Computed values

Within RPBE//rev-vdW-DF2, the reaction Mo(acac)3* + H* → Mo(acac)2* + Hacac* on Mo(110) (Hacac: acetylacetone (enol), acac: acetylacetonate) (remark: this method puts whole depositions too far uphill) is found to have a reaction energy (each species adsorbed separately) of 0.76 eV.
Within r²SCAN+rVV10//rev-vdW-DF2, dissociation of adsorbed Ru(cyclo[CCHCHCHCH])(C2H5)(CO)2 into Ru(C2H5)(CO)2* and cyclo[CCHCHCHCH]* on Ru(0001) (remark: this method puts whole depositions too far uphill; a ligand is bound by another atom than usual) is found to have a reaction energy (each species adsorbed separately) of 0.71 eV.
Within optB88-vdW//rev-vdW-DF2, the surface step CCHCH2CH(O)CHC* + O* → CCHCH(O)CH2CC* + OH* on the (110) face of tungsten (remark: not checked against measurements) is found to have a reaction energy (each species adsorbed separately) of 0.40 eV.
Within RPBE//rev-vdW-DF2, the elementary step Al(CH3)2Cl* + ScBr3* → Al(CH3)2BrCl* + ScBr2* on Al/Sc-terminated Al3Sc(111) (remark: this method puts whole depositions too far uphill) is found to have a reaction energy (each species adsorbed separately) of 0.96 eV.
Within rev-vdW-DF2, CH3OH* → CH3* + OH* on Rh(211) (remark: not checked against measurements) is found to have a reaction energy (each species adsorbed separately) of -0.90 eV.
the reaction IrCl3* + H* → IrCl2* + HCl* on Ir(111) was studied in r²SCAN+rVV10//rev-vdW-DF2 (remark: this method puts whole depositions too far uphill; a bond is so stretched that an adsorbate may be little more than its pieces), where its reaction energy (each species adsorbed separately) equals 1.01 eV.
Within HSE06-D3(BJ)//r²SCAN+rVV10, the reaction O-H* + CoCp2 → O-Co(C5H5)* + CpH (CoCp2 = bis(cyclopentadienyl)cobalt) at a full inhibitor layer of (dimethylamino)trimethylsilane (bound by SiMe3(NMe2) + H* → SiC3H9* + C2H7N; 2.8 per nm²), less one molecule per cell, on amorphous SiO2 with 4.1 OH per nm² (1.45 nm² cell) (remark: not checked against measurements; its electronic state is in doubt; one patch of a glass that a learned potential made; the slab has a lower form) is found to have a reaction energy (from the separated reactants to the separated products) of 0.99 eV.
CHNH* -> CNH* + H* on δ-Ni2Si(100) with Ni termination, in the b < a < c setting was studied in optB88-vdW//rev-vdW-DF2 (remark: not checked against measurements), where its reaction energy (each species adsorbed separately) equals 0.40 eV.
The etch step (*Ge)2SiCl2 → the surface without it + SiCl2(g) (SiCl2 leaving; once the site has reacted with 1 Cl2; Ge in place of three of the site's Si neighbours) on Si(100)-(2×1) passivated with one Cl per dimer atom (two per dimer) (surface unit cell of 1.18 nm²) was studied in rev-vdW-DF2//r²SCAN+rVV10 (remark: not checked against measurements; includes the strain of a crowded layer), where its reaction energy (to the adsorbed products, before desorption) equals 0.60 eV.
the elementary step MoOI2* → MoI2* + O* on Si-terminated MoSi2(10-11) (hexagonal phase) was studied in r²SCAN+rVV10//rev-vdW-DF2 (remark: this method puts whole depositions too far uphill), where its reaction energy (each species adsorbed separately) equals 0.08 eV.
the fragmentation of surface-bound Mo(OH)N into surface-bound MoN and OH on the (001) face of beta-Mo2N terminated by molybdenum and nitrogen was studied in optB88-vdW//rev-vdW-DF2 (remark: this method puts whole depositions too far uphill), where its reaction energy (each species adsorbed separately) equals 0.91 eV.
Within r²SCAN+rVV10//rev-vdW-DF2, the elementary step CoCl2* + SiCl3* → CoCl* + SiCl4* on Co/Si-terminated CoSi(100) (remark: this method puts whole depositions too far uphill; the energy of spin polarization is rev-vdW-DF2's; the slab's lower magnetic state isn't used) is found to have a reaction energy (each species adsorbed separately) of 1.81 eV.
CH3CH2CH2C* decomposition to CH3CH2CHC* + H* on the Si termination of C49-TiSi2(021) in the a < c < b cell setting was studied in r²SCAN+rVV10//rev-vdW-DF2 (remark: not checked against measurements), where its reaction energy (each species adsorbed separately) equals 0.27 eV.
Within r²SCAN+rVV10//rev-vdW-DF2, CHC(O)CF(O)O(ads) → CHC(O)CFO(ads) + O(ads) on the Cu(111) surface (remark: not checked against measurements) is found to have a reaction energy (each species adsorbed separately) of -0.47 eV.
The reaction Si-Si + NH3 → Si-NH2 + H-Si of one molecule with one Si-Si bond in H12Si108 model of a-Si:H with 10% H (one typical site, d(Si–Si) = 2.33 Å, attacked Si bound to 4 Si, leaving Si to 4 Si, ∠(attacked–leaving–neighbor) = 98°, 99°, 102°) was studied in rev-vdW-DF2 on r²SCAN+rVV10 geometries (remark: the same calculation in r2SCAN+rVV10 missed its lab check on reaction energies; a learned potential made the glass; other bonds change too; some cells of the glass have a lower form), where its reaction energy (from the free gas and the empty glass, negative if favourable) equals 1.35 eV.
SiHF3* → SiF3* + H* on Ru/Si-terminated RuSi(110) with the CsCl structure was studied in rev-vdW-DF2 (remark: not checked against measurements; a pose with a barely broken bond is lower), where its reaction energy (each species adsorbed separately) equals -0.96 eV.
Within RPBE//rev-vdW-DF2, the reaction HF* → F* + H* on Si-terminated MnP-type RhSi(011) (axes b < a < c) (remark: not checked against measurements) is found to have a reaction energy (each species adsorbed separately) of -1.51 eV.
the elementary step AlH2F* → AlH2* + F* at the Al/Ni-terminated (110) surface of NiAl was studied in r²SCAN+rVV10//rev-vdW-DF2 (remark: this method puts whole depositions too far uphill), where its reaction energy (each species adsorbed separately) equals 0.91 eV.
CH3N(CH)CH3(ads) → CH3N(C)CH3(ads) + H(ads) on the Co(0001) surface was studied in optB88-vdW//rev-vdW-DF2 (remark: not checked against measurements), where its reaction energy (each species adsorbed separately) equals -0.72 eV.
Within rev-vdW-DF2, the reaction Ti(CH3)(NH3)Cp2* → Ti(CH3)(NH2)Cp2* + H* on N/Ti-terminated TiN(100) (remark: this method puts whole depositions too far uphill) is found to have a reaction energy (each species adsorbed separately) of -0.21 eV.
Within rev-vdW-DF2, the reaction AlH(N(CH3)2)2* → AlH(N(CH3)2)* + N(CH3)2* on Al-terminated Al3Ti(110) (remark: this method puts whole depositions too far uphill) is found to have a reaction energy (each species adsorbed separately) of 0.22 eV.
The reaction Mo(MeCp)(CO)2(NO) → Mo(MeCp)(CO)(NO)* + CO* (Mo(MeCp)(CO)2(NO) = dicarbonyl(methylcyclopentadienyl)(nitrosyl)molybdenum) on clean Pt(111) (1.07 nm² surface unit cell) was studied in rev-vdW-DF2//r²SCAN+rVV10 (remark: not checked against measurements; its electronic state is in doubt), where its reaction energy (from the separated reactants to the adsorbed products, with the surface annealed) equals -3.72 eV.
The reaction O-H* + MoO2(acac)2 → O-MoO2(acac)* + Hacac (MoO2(acac)2 = bis(acetylacetonato)dioxomolybdenum) on amorphous MoO3 with 4.1 OH/nm² (model of the native oxide on Mo) (1.46 nm² surface unit cell) was studied in r²SCAN+rVV10 (remark: not checked against measurements; one patch of a glass that a learned potential made), where its reaction energy (from the separated reactants to the adsorbed products) equals -1.12 eV.
the elementary step CH3F* → CH3* + F* at the Al/Co-terminated (110) surface of CoAl was studied in rev-vdW-DF2 (remark: not checked against measurements), where its reaction energy (each species adsorbed separately) equals -1.59 eV.
SiF2N(CH3)2* decomposition to N(CH3)2* + SiF2* on an Si-terminated IrSi(011) slab with axes labelled so that b < a < c was studied in RPBE//rev-vdW-DF2 (remark: not checked against measurements), where its reaction energy (each species adsorbed separately) equals 0.15 eV.
Within rev-vdW-DF2//r²SCAN+rVV10, the reaction N-H* + MoO2Br2 → N-MoO2Br* + HBr on amorphous Si3N4 with 4.3 NH2 and 4.3 NH per nm² (1.16 nm² cell) (remark: not checked against measurements; its edge-sharing tetrahedra may be unusually reactive; one patch of a glass that a learned potential made; the adsorbed by-product has given its proton to another atom; the slab has a lower form) is found to have a reaction energy (from the separated reactants to the adsorbed products) of -1.33 eV and a desorption energy of the gaseous product of 1.31 eV.
Within ωB97M-V//r²SCAN+rVV10, the reaction O-H* + Ru(tmm)(CO)3 → O-Ru(CO)3(tmm·H)* (Ru(tmm)(CO)3 = tricarbonyl(trimethylenemethane)ruthenium) at a full inhibitor layer of butanal (bound by butanal + H* → C4H9O*; 3.0 per nm²), less one molecule per cell, on monoclinic ZrO2(-111), hydroxylated (4.5 bridging OH per nm²) (1.33 nm² surface unit cell) (remark: not checked against measurements) is found to have a reaction energy (from the separated reactants to the adsorbed products) of -0.60 eV.
the reaction Ta((CH3)3CN)* → TaN* + CH3C(CH3)CH3* on N-terminated ε-TaN(10-11) was studied in r²SCAN+rVV10//rev-vdW-DF2 (remark: this method puts whole depositions too far uphill), where its reaction energy (each species adsorbed separately) equals -0.79 eV.
splitting of chemisorbed TaCl5 into adsorbed TaCl4 and a chlorine adatom on Si-terminated TaSi2(10-12) was studied in RPBE//rev-vdW-DF2 (remark: this method puts whole depositions too far uphill), where its reaction energy (each species adsorbed separately) equals -0.42 eV.
Within r²SCAN+rVV10//rev-vdW-DF2, the reaction Al(CH2CHCH2)(C2H5)* → Al(C2H5)* + CH2CHCH2* on Al/Rh-terminated RhAl(110) (remark: this method puts whole depositions too far uphill; a bond is so stretched that an adsorbate may be little more than its pieces) is found to have a reaction energy (each species adsorbed separately) of -0.34 eV.